Calculated properties

monoclinic IrRh₂Co₄ (100) (space group #12) (12.7 Å film) was studied in DFT-LDA, where its magnetic moment per atom equals 1.0 μB/atom.
Within HISS, a (001)-oriented film of NbRh (about 11 Å thick, with V for the outermost Nb) is found to have a magnetic moment per atom of 0.4 μB/atom.
cubic CoFe (110) (space group #221) (4.0 Å film) was studied in HSE06 hybrid DFT, where its magnetic moment per atom equals 2.5 μB/atom.
Within r2SCAN meta-GGA, CaV2O5 (space group Cmcm) is found to have a magnetic moment per atom of 0.2 μB/atom.
tetragonal Co₂ZnAl₃ (101) (space group #123) (10.9 Å film) was studied in HSE06 hybrid DFT, where its magnetic moment per atom equals 0.3 μB/atom.
orthorhombic Sc₃FeC₄ (010) (space group #71) (6.5 Å film) was studied in DFT (PBEsol), where its magnetic moment per atom equals 0.1 μB/atom.
Within DFT (PBEsol), monoclinic V₂O₃ (001) (space group #12) (12.9 Å film) is found to have a magnetic moment per atom of 0.1 μB/atom.
monoclinic TaVCdBr₆ (space group #8) was studied in MGGAC, where its magnetic moment per atom equals 0.1 μB/atom.
tetragonal Ti₄IrCo (110) (space group #123) (8.5 Å film) was studied in DFT (PBEsol), where its magnetic moment per atom equals 0.0 μB/atom.
monoclinic Fe₂Pd₄Ni₅ (space group #12) was studied in r2SCAN meta-GGA, where its magnetic moment per atom equals 1.0 μB/atom.
Within r2SCAN meta-GGA, the (101) surface of Ni8Sb (space group I4/mmm) (12.9 Å film) is found to have a magnetic moment per atom of 0.4 μB/atom.
monoclinic UV₂O₆ (space group #12) was studied in mTASK, where its magnetic moment per atom equals 0.4 μB/atom.